PW91 run on FeN in Fm-3m (remark: not the ground state) finished: electronic density of states near the Fermi level (within about 0.2 eV) = 1.310 states/eV per atom, mean Fermi velocity ⟨vF⟩ = 2.839 10⁵ m/s, spin polarisation in the vicinity of the Fermi level = -49.97 %, maximum spin magnetic moment on a single atom = 1.995 Bohr magnetons
LDA run on Mg2C in Fm-3m, -3.6% uniaxial strain along [001] finished: me* = 0.27 m₀
GGA-PBE run on B2 TiPd in Pm-3m (remark: doubtful: the cell is unstable against strain in DFT) finished: elastic stiffness constant C11 = 142.3 GPa, elastic stiffness constant C12 = 163.4 GPa, elastic stiffness constant C44 = 45.95 GPa
WC run on LiNaO in No. 129, biaxial ε∥ = -2.4%, (001) plane finished: calculated smallest direct gap = 3.360 eV
GGA-PBEsol run on FeCo2 in R3m, -1.5% biaxial strain in the (10-10) plane finished: magnetic moment per atom = 1.78 μB per atom
r²SCAN run on Pd₃Au₂CuSn₂ in No. 25 (remark: doubtful: it includes the strain energy of another functional's geometry) finished: enthalpy of formation = -0.24 eV/atom
GGA-PBEsol run on Sc₂InAlO₆ in No. 146 (remark: doubtful) finished: mh* (harmonic average over directions) = 1.765 m₀
GGA-PBEsol run on NbW₂CN₂ in No. 8 finished: volume = 10.3 A^3/atom
WC run on VW₃ in No. 65, +1% (001) biaxial strain, out-of-plane dimension fixed finished: electronic density of states near the Fermi level (within about 0.2 eV) = 0.485 states/eV per atom
LDA run on In4BP4As in Imm2 finished: volume = 22.3 A^3/atom
PET-OMat-S (machine-learned potential) run on Na2CoSiO4 in C2/m finished: isotropic shear modulus μ (Hill approximation) = 82.12 GPa, Young's modulus (Voigt–Reuss–Hill average) = 200.8 GPa, νH = 0.223, polycrystalline longitudinal sound velocity = 7.466 km s⁻¹, transverse acoustic velocity vT in polycrystalline form = 4.459 km s⁻¹, Debye characteristic temperature from elastic data = 684.2 K
GGA-PBE run on Sc₂InAlN₄ in No. 123 finished: enthalpy of formation = -1.04 eV/atom